Calculations on sodium gallate (space group R-3m, No. 166) ((0001) in-plane biaxial strain of +3%) with DFT (PBEsol) (remark: without LO-TO splitting) yield a highest Γ-point phonon frequency of 523 cm⁻¹.